Calculated properties

crystal & case & functional & remark & result \\
\hline
CCHCHCHCHC(ads) → CCHCHCHCC(ads) + H(ads) on Ir(111) at a N precoverage of 3.9 nm⁻² & in-plane cell area 1.03 nm² & r²SCAN+rVV10//rev-vdW-DF2 & the same calculation in rev-vdW-DF2 missed its lab check on clean surfaces' barriers; the layer rearranges into a higher form than its reference, and a lower one may exist & E_TS − E_IS, with the adsorbed reactant as initial state 1.84 eV \\
aminated m-HfO2(001) bearing 3.8 μ-NH2 and 3.8 μ-OH per nm² & recoil ejection of O from the surface, T = 0 K, cell area A = 1.06 nm², outward recoil ⊥ surface, O bound to 2 substrate Hf atoms, height −1.25 Å relative to the topmost atom & r²SCAN & not checked against measurements & unrelaxed removal energy of neutral O (all atoms fixed) 9.65 eV \\
decomposition of adsorbed HfH(NH)F to adsorbed HfHF and adsorbed NH on Hf/N-terminated HfN(100) & - & harmonic transition-state theory on r²SCAN+rVV10//rev-vdW-DF2 & the same calculation in rev-vdW-DF2 missed its lab check on barriers & log10 of the rate constant of the forward reaction in s⁻¹ at 200 °C -12.4; log10 of the rate constant of the forward reaction in s⁻¹ at 300 °C -8.0; log10 of the rate constant of the forward reaction in s⁻¹ at 400 °C -4.9; log10 of the reverse rate constant in s⁻¹ at 300 °C, per site at unit coverages 7.4 \\
AlN & Ge(Al)-V(N) complex, charge -3, spin 1/2, about Cs symmetry, nucleus: Al with 4 N at 1.81 to 1.94 Å, 3.27 Å from the atom with the most spin, mean of 2 alike & r²SCAN on HSE06 geometries & - & aluminum-27 nuclear quadrupole coupling eQV_zz/h -9.70 MHz; spin density integrated over the atom's Voronoi cell -0.001 electrons \\